Calculated properties

Calculations on the reaction Si-CH3 + H2O → Si-OH + CH4 of one molecule with one Si-CH3 bond in porous organosilicate glass (SiCOH) with a CH3:Si ratio of 2:3 (Si<sub>27</sub>C<sub>18</sub>O<sub>45</sub>H<sub>54</sub> model) (at one 1.84 Å bond picked for a low product, with the attacked Si bonded to 3 O and 1 C, and the leaving C to 3 H and 1 Si at angles of 110°, 111° and 111° to the bond) with r2SCAN on r2SCAN+rVV10 geometries (remark: not checked against measurements; the glass is a bond-switching model) yield a reactant complex energy with respect to the isolated molecule and the empty glass of -0.11 eV.